{"compound": "Hf2BN", "space_group": "Cmcm", "method": "PBEsol", "electronic density of states near the Fermi level (within about 0.4 eV) [states/eV per atom]": 0.276}
{"compound": "BiLa₄AsSe₂", "space_group": "P2/m, #10", "method": "HISS", "electronic density of states near the Fermi level (within about 0.4 eV) [states/eV per atom]": 0.337}